DFT results

Task: estimate the r²SCAN result for kappa-phase Hf9Mo4Fe.
Answer: Hf–Fe nearest-neighbor distance 2.54 Å, Mo–Mo nearest-neighbor distance 2.68 Å and Hf–Mo nearest-neighbor distance 2.90 Å

Q: What does r2SCAN+SOC give for Br4 Hg1 In2 Sn1 [C2/m, #12]?
A: The VB spin splitting is 0.00 meV, the valence-band spin-splitting constant is 0.00 eV Å, the conduction-band spin splitting is 0.00 meV and the conduction band spin splitting parameter α_c is 0.00 eV Å.

Task: estimate the r2SCAN+rVV10 result for As4 Ga1 Sr4 [P42/nmc, #137].
Answer: intensity reflection coefficient at 450 nm 29 %, intensity reflection coefficient at 550 nm 26 %, intensity reflection coefficient at 633 nm 24 % and intensity reflection coefficient at 650 nm 23 %

Q: What does r²SCAN give for Cl2 Nd2 O7 Ta2 [C2/m, #12]?
A: The formation enthalpy is -3.28 eV atom⁻¹.

Task: estimate the r2SCAN+rVV10 result for As1 Sr1 [P-6m2, #187].
Answer: occupation n_4s per As atom 1.8, As 4s-band center vs. VBM (occupied states) -9.90 eV, occupation n_4p per As atom 4.4 and As 4p-band center vs. VBM (occupied states) -1.79 eV

Task: estimate the r²SCAN result for Y5Ag2Bi [I4/mcm].
Answer: average QTAIM charge of Y 1.36 e, average QTAIM charge of Ag -2.16 e and average QTAIM charge of Bi -2.14 e

Task: estimate the r²SCAN result for Ag2 Ca3 Ge1 [P-3m1, #164].
Answer: calculated bandgap energy 0.00 eV

Task: estimate the r2SCAN+U result for As1 Mg2 Mn1 O6 [P1, #1].
Answer: convex hull distance ΔE_hull 92 meV atom⁻¹ and mass per unit volume 4.65 g/cc

Task: estimate the r²SCAN result for Rh2 Sc5 [Ibam, #72].
Answer: formation enthalpy -0.59 eV atom⁻¹

Task: estimate the r2SCAN+rVV10 shifted to the HSE06 gap result for chalcopyrite AgInSe2 [I-42d, #122].
Answer: calculated blueshift of the absorption onset from the bandgap 0.10 eV, direct optical absorption onset E_onset at 10 μm⁻¹ 2.28 eV, direct absorption coefficient at 589 nm 8.4 per μm and limiting efficiency of a 0.5-micrometre-thick solar cell based on the direct absorption spectrum 28.1 %

Q: What does r²SCAN give for Lu6UO12 [R-3]?
A: The 11 component of the elastic stiffness tensor in Voigt notation is 242 GPa, the 12 component of the elastic stiffness tensor in Voigt notation is 135 GPa, the 13 component of the elastic stiffness tensor in Voigt notation is 93.8 GPa, the 33 component of the elastic stiffness tensor in Voigt notation is 264 GPa, the 44 component of the elastic stiffness tensor in Voigt notation is 71.8 GPa and the 14 component of the elastic stiffness tensor in Voigt notation is -20.4 GPa.

Task: estimate the r²SCAN result for Na5PS4Cl2 [Amm2].
Answer: convex hull distance ΔE_hull 40 meV atom⁻¹, atomisation energy per atom 3.29 eV atom⁻¹ and mass per unit volume 2.00 g/cc

Task: estimate the r²SCAN result for Ag3OsBr2F6 [C2/m].
Answer: effective mass m_n* for electrons 14° away from [101] 29 m0

Task: estimate the r2SCAN+rVV10 result for Na2MgUTe4 [P2/m].
Answer: net magnetization 0.25 μ_B/atom

Task: estimate the r2SCAN shifted to the HSE06 gap result for Ag1 Ba1 O6 Se2 [C2/c, #15].
Answer: n(0) 2.26, high-frequency relative permittivity 5.10, refractive index at 589 nm 2.06, long-wavelength birefringence 0.444, Δn(589 nm) 0.428 and direct optical absorption onset E_onset at 1 μm⁻¹ 1.49 eV

Task: estimate the r²SCAN result for Cs3 H9 Ir2 [P63/mmc, #194].
Answer: in-plane (ab) hole effective mass 11 m0 and hole effective mass along [001] 5.9 m0

Q: What does r²SCAN give for Al2 Ni1 Pt5 [Pbam, #55]?
A: The DOS at E_F with SOC is 0.48 per eV per atom and the E_coh (SOC) is 5.38 eV atom⁻¹.

Task: estimate the HSE result for Al3 Cl12 Na1 Ni1 [P21/c, #14].
Answer: largest sphere-integrated Ni moment magnitude 1.69 Bohr magnetons

Q: What does r²SCAN give for CrBe2 [P63/mmc]?
A: The Be–Be nearest-neighbor distance is 2.13 Å and the Cr–Be nearest-neighbor distance is 2.52 Å.

Task: estimate the r2SCAN+rVV10 result for BiHg4Se2Cl5 [P21/c].
Answer: Se 4p-band center vs. VBM (occupied states) -2.07 eV, occupation n_3p per Cl atom 5.6 and Cl 3p-band center vs. VBM (occupied states) -2.02 eV

Task: estimate the HSE result for Br6 Ce1 Cs1 K1 [P-31c, #163].
Answer: calculated minimum direct energy gap 2.70 eV and calculated band gap in the presence of spin-orbit coupling 2.57 eV

Task: estimate the r²SCAN result for Ca3 In1 Zn2 [P4/mmm, #123].
Answer: bulk modulus K 37 GPa

Q: What does HSE give for C15H17NO [P21, #4]?
A: The calculated bandgap energy is 4.83 eV.

Task: estimate the r²SCAN result for Ir2 Pt1 W1 [Ama2, #40].
Answer: perceptual lightness L* 81, CIELAB a* -1, b* (CIELAB color) -2 and CIELAB chroma 2

Task: estimate the r²SCAN result for CsOsF6 [R-3].
Answer: net magnetization 0.00 μ_B/atom

Task: estimate the r²SCAN result for monoclinic Ga2S3 [Cc, #9].
Answer: 11 component of the elastic stiffness tensor in Voigt notation 59.8 GPa, 12 component of the elastic stiffness tensor in Voigt notation 19.3 GPa, 13 component of the elastic stiffness tensor in Voigt notation 16.9 GPa, 22 component of the elastic stiffness tensor in Voigt notation 64.7 GPa, 23 component of the elastic stiffness tensor in Voigt notation 21.8 GPa and 33 component of the elastic stiffness tensor in Voigt notation 113 GPa

Task: estimate the r²SCAN result for Gd1 H1 Ni2 Si1 [Cmcm, #63].
Answer: Ni–H nearest-neighbor distance 1.76 Å, Ni–Si nearest-neighbor distance 2.33 Å and Gd–H nearest-neighbor distance 2.58 Å

Task: estimate the HSE result for Cs1 Ir1 O6 U1 [Imma, #74].
Answer: calculated minimum direct energy gap 1.14 eV

Task: estimate the r²SCAN result for Ge6 Hf4 Rh7 [Im-3m, #229].
Answer: imaginary part of the interband dielectric function at 0.5 eV 4.7, imaginary part of the interband dielectric function at 0.75 eV 18, imaginary part of the interband dielectric function at 1 eV 28, imaginary part of the interband dielectric function at 1.25 eV 21, imaginary part of the interband dielectric function at 1.5 eV 18 and imaginary part of the interband dielectric function at 2 eV 29

Q: What does r2SCAN+rVV10 shifted to the HSE06 gap give for C9H11CdClN6O [P-1, #2]?
A: The n(0) is 1.72, the high-frequency relative permittivity is 2.96, the refractive index at 589 nm is 1.76, the long-wavelength birefringence is 0.215, the Δn(589 nm) is 0.249 and the V-number is 26.

Task: estimate the r2SCAN+U result for Zn2FeRh3O8 [R-3m].
Answer: calculated minimum direct energy gap 1.41 eV

Q: What does r²SCAN give for Ga5 Hf4 Ni2 [P2/m, #10]?
A: The optical absorption per unit volume of a small spherical particle in water between 400 and 700 nm is 12 μm²/μm³ and the optical absorption per unit volume of a small spherical particle in water between 700 and 1350 nm is 5.2 μm²/μm³.